{"formula": "Zr3CdC", "sg": "Pm-3m", "xc": "r²SCAN", "electron-phonon coupling constant λ": 0.359, "electrons' mean free path at 300 K [nm]": 5.024}
{"formula": "ZrMo3B4", "sg": "Pmm2", "xc": "r²SCAN", "electron-phonon coupling constant λ": 0.499, "electrons' mean free path at 300 K [nm]": 5.729}
{"formula": "orthorhombic NiGe", "sg": "Pnma", "xc": "r²SCAN", "electron-phonon coupling constant λ": 0.225, "electrons' mean free path at 300 K [nm]": 12.67}
{"formula": "LiCu3", "sg": "Pmm2", "case": "keeping the PdCu3 lattice", "xc": "PBEsol", "electron-phonon coupling constant λ": 0.252, "electrons' mean free path at 300 K [nm]": 17.66}
{"formula": "Ir3Mg", "sg": "Cmmm", "case": "keeping the Ir3Zn lattice", "xc": "PBEsol", "electron-phonon coupling constant λ": 0.489, "electrons' mean free path at 300 K [nm]": 5.481}
{"formula": "ScTiB4", "sg": "Immm", "xc": "r²SCAN", "electron-phonon coupling constant λ": 0.236, "electrons' mean free path at 300 K [nm]": 17.93}
{"formula": "ZrRh", "sg": "Pnma", "case": "keeping the ZrAl lattice", "xc": "PBEsol", "electron-phonon coupling constant λ": 0.507, "electrons' mean free path at 300 K [nm]": 3.864}
{"formula": "TaRuZnNi", "sg": "Pmmm", "xc": "r²SCAN", "electron-phonon coupling constant λ": 0.360, "electrons' mean free path at 300 K [nm]": 5.984}
{"formula": "Ta6PtAg", "sg": "Pm-3", "xc": "r²SCAN", "remark": "doubtful", "electron-phonon coupling constant λ": 1.849, "electrons' mean free path at 300 K [nm]": 1.079}
{"formula": "Ti3NbC2N2", "sg": "Cmmm", "xc": "r²SCAN", "electron-phonon coupling constant λ": 0.715, "electrons' mean free path at 300 K [nm]": 3.957}
{"formula": "Rh6SnSb", "sg": "Fm-3m", "xc": "r²SCAN", "electron-phonon coupling constant λ": 0.482, "electrons' mean free path at 300 K [nm]": 4.874}
{"formula": "CaAuAg", "sg": "Imma", "case": "keeping the CaRhAg lattice", "xc": "r²SCAN", "electron-phonon coupling constant λ": 0.386, "electrons' mean free path at 300 K [nm]": 8.969}
{"formula": "Mo", "sg": "Im-3m", "case": "-0.5% uniaxial strain along [110]", "xc": "r²SCAN", "electron-phonon coupling constant λ": 0.418, "electrons' mean free path at 300 K [nm]": 13.33, "lab value": "Mo (bcc, Im-3m): electron–phonon coupling constant 0.41 (by McMillan's formula, Coulomb pseudopotential taken as 0.13)"}
{"formula": "TaNbWSi6", "sg": "P2", "xc": "r²SCAN", "electron-phonon coupling constant λ": 0.315, "electrons' mean free path at 300 K [nm]": 8.102}
{"formula": "NbCu5", "sg": "F-43m", "xc": "r²SCAN", "remark": "doubtful", "electron-phonon coupling constant λ": 0.286, "electrons' mean free path at 300 K [nm]": 4.470}
{"formula": "RuAl7", "sg": "Fmmm", "xc": "r²SCAN", "electron-phonon coupling constant λ": 0.412, "electrons' mean free path at 300 K [nm]": 10.09}